r2SCAN+rVV10 run on rhombohedral AsGe in R3m finished: elastic tensor component C11 = 136 GPa, elastic tensor component C12 = 31.5 GPa, elastic tensor component C13 = 13.8 GPa, elastic tensor component C33 = 28.4 GPa, elastic tensor component C44 = 13.2 GPa, elastic tensor component C14 = 4.9 GPa